Calculated properties

r2SCAN+rVV10 gives interstitial W in MgZnSe2 (P-4m2) (an ordered alloy) (remark: the spin is unsure; a lower state may be missing) a unpaired electrons (charge +3) of 3, a unpaired electrons (charge +2) of 2, a unpaired electrons (charge +1) of 1, a unpaired electrons (charge 0) of 0.0, a unpaired electrons (charge -1) of 1 and a local moment on the W atom (charge +3, in its PAW sphere) of 2.41 μB.

r2SCAN meta-GGA predicts that Ir on Ti's site in tetragonal BaTiO3 (P4mm) (remark: the perfect host is probably unstable at 0 K; the spin is unsure) has a unpaired electrons (charge +3) of 2, a unpaired electrons (charge +2) of 3, a unpaired electrons (charge +1) of 2, a unpaired electrons (charge 0) of 1, a unpaired electrons (charge -1) of 0.0 and a local moment on the Ir atom (charge +3, in its PAW sphere) of 0.98 μB.

r2SCAN meta-GGA gives Pt on Zn's site in MgZn3Se4 (P-43m) (an ordered alloy) (remark: the spin is unsure) a unpaired electrons (charge 0) of 2, a unpaired electrons (charge -1) of 1, a unpaired electrons (charge -2) of 0.0, a local moment on the Pt atom (charge 0, in its PAW sphere) of 0.95 μB and a local moment on the Pt atom (charge -1, in its PAW sphere) of 0.53 μB.

r2SCAN meta-GGA gives $\mathrm{Sc_{Li}}$ in ferroelectric LiNbO$_{3}$ a unpaired electrons (charge +2) of 0.0 and a unpaired electrons (charge +1) of 1.